Computed values

compound, system, theory, remark, result
"SiO2(101) (α-cristobalite, single SiOH: 4.9 nm⁻²)", "Si atom (in C4H12NO3Si; bonded to O, N and C, and to O of the surface) of the adsorbed product of the step O-SiMe2(NMe2)* + O3 → O-SiMe(NMe2)(OOOMe)* (earlier: SiMe2(NMe2)2 binds at O-H and loses NMe2 as HNMe2), coverage = 0.61/nm2", r²SCAN ΔSCF on r²SCAN+rVV10 geometries, "its lab check passed, but had no case like this; the product may have lower forms", "Si 2p3/2 binding energy (referenced to the vacuum level of the adsorbate-free surface, calibrated to one measured line) 107.37 eV; Si 2p3/2 relative binding energy (substrate line set to zero) -1.27 eV; initial-state Si 2p3/2 chemical shift referenced to the substrate signal -1.01 eV; Si 2p3/2 core-level shift from the substrate line (final-state part only) -0.26 eV"
clean (10-10) surface of β-Si3N4, "surface Si atom (bonded to 3 N, and to O of the adsorbate; 0.3 Å above the adsorbate-free surface's top heavy atom; one of 2 alike) beside reacted acetylacetone (enol) (split into C5H7O2 (on Si) and H (on N)), coverage = 0.76/nm2", PBEsol ΔSCF on r²SCAN+rVV10 geometries, "its lab check passed, but had no case like this; other products may be lower", "Si 2p3/2 binding energy (referenced to the vacuum level of the adsorbate-free surface, calibrated to one measured line) 107.94 eV; Si 2p3/2 relative binding energy (substrate line set to zero) 0.67 eV"
pristine (010) facet of Pnma NiSi (smallest lattice constant b), "surface Si atom (bonded to 4 Ni and Si, and to Si of the adsorbate; 0.2 Å above the adsorbate-free surface's top heavy atom) beside reacted SiMe3(NHSiMe3) (split into C3H9Si (on Si) and C3H10NSi (on Si)), coverage = 0.44/nm2", RPBE ΔSCF on r²SCAN+rVV10 geometries, "its lab check passed, but had no case like this; the thin slab distorts; the surface is metastable, as it has a lower form; other products may be lower", "binding energy of the Si 2p3/2 photoemission line (zero at the Fermi level, calibrated using one measured line) 99.05 eV; Si 2p3/2 relative binding energy (substrate line set to zero) -0.62 eV"
"Si(100)-(2×1), with one F on each dimer atom", "Si atom (in H2ISi; bonded to 2 H and I, and to F of the surface) of reacted SiH2I2 (split into FH2ISi (with F from the slab, with no bond to the surface) and I (on Si)), coverage 0.85 per nm²", PBEsol ΔSCF on r²SCAN+rVV10 geometries, "its lab check passed, but had no case like this; other products may be lower", "Si 2p3/2 binding energy (referenced to the vacuum level of the adsorbate-free surface, calibrated to one measured line) 107.78 eV; Si 2p3/2 relative binding energy (substrate line set to zero) 2.15 eV"